Calculated properties

Compound  Space group  Case  Method  BEEF-vdW formation energy [eV/atom]  BEEF-vdW ensemble spread in E_form [eV/atom]  Spread in the energy relative to the mixture of competing phases [meV per atom]  Ensemble fraction with E < E(competing-phase mixture) [%]
Ta3W2B12  R-3m  compare: mixture  BEEF-vdW  -0.494  0.092  21  4
WReB  P4/mbm  compare: mixture  BEEF-vdW  -0.238  0.100  9  0.00
LiSr2Ge6  Amm2  compare: mixture  BEEF-vdW  -0.263  0.082  33  0.00
CaNbO3  Pnma  compare: mixture  BEEF-vdW  -2.826  0.317  36  4